When S_{Cl} in a sheet of ordered VCl1.5Br1.5 (8.33% S doping) is calculated with r²SCAN (remark: doubtful: the cells may differ in a second way, such as a distortion that only some of them made, so their differences needn't come from the stated change), the electron affinity is 5.9 eV.